Computed values

- 2H-niobium disulfide, nanosheet, 2 monolayers: PBE+D3(BJ) work function φ 6.07 eV
- triclinic ZnHg3Se2Te2 (space group P1), neutral Te on the Zn site, calculated in a cell of 32 atoms: r2SCAN0+D4 calculated largest energy gap near the Fermi level 1.447 eV, calculated occupied-unoccupied gap 1.447 eV
- tetragonal Hf2CN (space group P4/mmm), (110) face, 4.5-Å-thick slab: GGA-PBEsol γ_surf 1.96 J m⁻²
- rhombohedral TiHfCO (space group R3m): r²SCAN lattice constant a 3.151 Å, c-axis length 15.56 Å
- ZrNbN2 (space group Pmma), neutral C interstitial, 32-atom cell: GGA-PBE density of states N(E) averaged over approximately EF ± 0.4 eV 0.361 states/eV per atom
- tetragonal Si4C3Ge (space group I-42m), B substituting for Si, 1/16 substitution: GGA-PBE lattice constant a 4.638 Å, c-axis length 9.256 Å, average distance from the impurity site to the 3 nearest atoms 1.781 Å, ΔV_atom/V_atom -2.423 %
- trigonal AlGaTe2 (space group P3m1), nanosheet, 1-layer: PBE+D3 cleavage energy Ecl 0.25 J m⁻²
- BaHg2Si2Se7 (space group Pc), neutral Ba interstitial, 24-atom cell, from the pure elements: GGA-PBEsol defect formation enthalpy ΔHf -2.88 eV